{"compound": "W3VCN3", "space_group": "P3m1", "method": "GGA-PBEsol", "density of states within about 0.2 eV of the Fermi level [states/eV per atom]": 0.412, "shear modulus (Hill average) [GPa]": 216.6, "Young's modulus (Hill average) [GPa]": 547.0, "elastic constant C11 [GPa]": 692.2, "elastic constant C12 [GPa]": 182.8, "elastic constant C13 [GPa]": 234.2}